sodium hexafluorobismuthate (NaBiF₆) (Fm3̄m), neutral missing Na atom (VNa), 32-atom cell, from the pure elements | PBEsol | E_form 7.5 eV